According to TASK on r2SCAN+rVV10 geometries, F-substituted 2H-WS2 (P63/mmc, 2.08% of S replaced, N_F = 7.7×10²⁰ cm⁻³) (bulk vdW solid, neutral dopant array, undoped-host lattice parameters from r2SCAN+rVV10, site point group m, SOC off) (remark: not checked against measurements; another form is close in energy, and other methods may prefer it) has a F share of the CB edge of 0.5 % and a CBM exchange splitting ΔEex (minority − majority) of -0.007 eV.